Computed values

Q: What does HISS give for an N vacancy near the interface of SiO2 on Si3N4 (2.4 Å into the amorphous Si3N4 from interface 2, at a site bonded to 3 Si) (remark: one site in one model; shallow levels aren't counted)?
A: The stable charge with the Fermi level at the VBM of amorphous Si3N4 is 1 e and the stable charge with the Fermi level at the CBM of amorphous Si3N4 is -1 e.